compound, space group, theory, remark, result
Ba2HfO4, I4/mmm, B3LYP, without LO-TO splitting, highest Γ-point phonon frequency 535 1/cm
Au2Mn (110), "I4/mmm, no. 139", r²SCAN, -, surface formation energy 1.04 J/m^2